DFT results

At the r2SCAN+rVV10 level, the band of the C-C stretch of CH bonded to two C and Ru (mixed with the bend of CH bonded to two C and Ru; the higher in wavenumber of 2 such; one mode per cell) at the reacting site after the step O-H* + Ru(EtCp)(dmpd) → O-Ru(EtCp)* + Hdmpd (dmpd = 2,4-dimethylpentadienyl) on (101) surface of α-cristobalite SiO₂ with 4.9 Q³ silanols/nm² (computational cell 1.6 nm² in area) (remark: the product may have lower forms) shows a participation of the named motion in the band of 32 %.